First-principles data

La2ScPd4Si3 (space group P-4m2), neutral Pd vacancy (site 3 of 3), 30-atom cell by r²SCAN+SOC => DOS near E_F (about ±0.4 eV) 0.638 states/eV per atom
monoclinic TaTi3S2Te5Se (space group Pm, monoclinic) by r²SCAN+D3(BJ) => ΔH_f -0.96 eV atom⁻¹